- gas-phase reaction ZnH(iBu) → ZnH2 + Me2C=CH2: CCSD(T)//PBE0-D3(BJ) (remark: not checked against measurements) one-step enthalpy of the transition state relative to the reactants at 298 K 166.9 kJ mol⁻¹